Calculated properties

When rhombohedral FeGdNi2 [R-3m] is calculated with r2SCAN, the max. atomic moment is 7.28 μ_B, the J_s is 0.77 T, the absolute value of the spin polarization at E_F is 25 % and the energy advantage of parallel spin alignment over the best alternative arrangement is -46 meV per magnetic atom.
We ran r²SCAN+U on rhombohedral Cr12Cs5Ni8O48Tl3 [R3] (remark: the magnetic order is undecided) and found that its max. atomic moment is 1.70 μ_B, its J_s is 0.00 T and its energy advantage of parallel spin alignment over the best alternative arrangement is -1 meV per magnetic atom.
When K6NpB48 [Pm-3m] is calculated with r2SCAN (remark: the magnetic order is undecided), the max. atomic moment is 3.59 μ_B, the J_s is 0.07 T and the absolute value of the spin polarization at E_F is 15 %.
When tetragonal CrMnO6V [P-421m] is calculated with HSEsol, the max. atomic moment is 2.47 μ_B, the J_s is 0.00 T and the energy advantage of parallel spin alignment over the best alternative arrangement is -20 meV per magnetic atom.
When monoclinic Nb2O4V [Cm] is calculated with r²SCAN+U, the max. atomic moment is 2.20 μ_B, the J_s is 0.00 T and the energy advantage of parallel spin alignment over the best alternative arrangement is -138 meV per magnetic atom.
When orthorhombic CuNi3O6 [Cmmm] is calculated with r2SCAN, the max. atomic moment is 0.67 μ_B, the J_s is 0.12 T and the absolute value of the spin polarization at E_F is 67 %.
When NaNi2O4 [P21/m] is calculated with r²SCAN+U (remark: the magnetic order is undecided), the max. atomic moment is 0.94 μ_B, the J_s is 0.15 T and the energy advantage of parallel spin alignment over the best alternative arrangement is 0.0 meV per magnetic atom.
We ran r²SCAN+U on monoclinic CrO8RbV3 [Cm] (remark: the magnetic order is undecided) and found that its max. atomic moment is 2.39 μ_B, its J_s is 0.48 T and its energy advantage of parallel spin alignment over the best alternative arrangement is 1 meV per magnetic atom.
We ran r²SCAN+rVV10 on Os3O6Br4 [Pmmm] (remark: the magnetic order is undecided) and found that its max. atomic moment is 0.19 μ_B, its J_s is 0.05 T, its absolute value of the spin polarization at E_F is 56 % and its energy advantage of parallel spin alignment over the best alternative arrangement is 0.0 meV per magnetic atom.
When trigonal MnNaTe2 [P-3m1] is calculated with r2SCAN (remark: the magnetic order is undecided), the max. atomic moment is 4.16 μ_B, the J_s is 0.43 T, the absolute value of the spin polarization at E_F is 99 % and the energy advantage of parallel spin alignment over the best alternative arrangement is 3 meV per magnetic atom.
We ran r2SCAN on Y6FeSb2 [P-62m] and found that its max. atomic moment is 2.76 μ_B, its J_s is 0.03 T, its absolute value of the spin polarization at E_F is 4 % and its energy advantage of parallel spin alignment over the best alternative arrangement is 55 meV per magnetic atom.
When tetragonal Ba3GaO5 [I4/mcm] is calculated with r2SCAN, the max. atomic moment is 0.50 μ_B, the J_s is 0.08 T, the absolute value of the spin polarization at E_F is 100 % and the energy advantage of parallel spin alignment over the best alternative arrangement is 24 meV per magnetic atom.
When tetragonal AlNb2Ti [P42/mmc] is calculated with r2SCAN, the max. atomic moment is 0.35 μ_B, the J_s is 0.00 T, the absolute value of the spin polarization at E_F is 0.00 % and the energy advantage of parallel spin alignment over the best alternative arrangement is -4 meV per magnetic atom.
When Co17P8 [Fm-3m] is calculated with r2SCAN (remark: the magnetic order is undecided), the max. atomic moment is 1.16 μ_B, the J_s is 0.00 T and the absolute value of the spin polarization at E_F is 0.00 %.
We ran r2SCAN on K3Na4Mn12Ga4As12Te4 [P-3m1] and found that its max. atomic moment is 4.04 μ_B, its J_s is 0.00 T, its absolute value of the spin polarization at E_F is 0.00 % and its energy advantage of parallel spin alignment over the best alternative arrangement is -248 meV per magnetic atom.
When orthorhombic O2V [Pmma] is calculated with r²SCAN+U, the max. atomic moment is 0.85 μ_B, the J_s is 0.39 T and the energy advantage of parallel spin alignment over the best alternative arrangement is 5 meV per magnetic atom.
We ran r²SCAN+U on monoclinic K15NaNi8O16 [Cm] and found that its max. atomic moment is 1.37 μ_B, its J_s is 0.00 T and its energy advantage of parallel spin alignment over the best alternative arrangement is -7 meV per magnetic atom.
When orthorhombic CuO6Pt2Y [Cmmm] is calculated with r²SCAN+U (remark: the magnetic order is undecided), the max. atomic moment is 0.55 μ_B, the J_s is 0.00 T, the absolute value of the spin polarization at E_F is 0.00 % and the energy advantage of parallel spin alignment over the best alternative arrangement is -3 meV per magnetic atom.
We ran r2SCAN on orthorhombic CoFe2S3 [Pmmn] and found that its max. atomic moment is 3.00 μ_B, its J_s is 0.00 T and its energy advantage of parallel spin alignment over the best alternative arrangement is -282 meV per magnetic atom.
When rhombohedral Co4InMn2Sn [R-3m] is calculated with r2SCAN, the max. atomic moment is 3.39 μ_B, the J_s is 1.18 T, the absolute value of the spin polarization at E_F is 34 % and the energy advantage of parallel spin alignment over the best alternative arrangement is 6 meV per magnetic atom.
We ran r²SCAN+U on Cu2ScO4 [C2/c] and found that its max. atomic moment is 0.63 μ_B, its J_s is 0.00 T and its energy advantage of parallel spin alignment over the best alternative arrangement is -5 meV per magnetic atom.
We ran r²SCAN+U on Cu3HfO4 [C2/m] and found that its max. atomic moment is 0.67 μ_B, its J_s is 0.00 T and its energy advantage of parallel spin alignment over the best alternative arrangement is -6 meV per magnetic atom.
We ran PBEsol on tetragonal CLa4N2O [I4/mmm] (remark: the magnetic order is undecided) and found that its max. atomic moment is 0.04 μ_B, its J_s is 0.05 T and its absolute value of the spin polarization at E_F is 7 %.
We ran HSE06 on orthorhombic Ir2Ni [Pnma] (remark: the magnetic order is undecided) and found that its max. atomic moment is 1.10 μ_B, its J_s is 0.51 T and its energy advantage of parallel spin alignment over the best alternative arrangement is 40 meV per magnetic atom.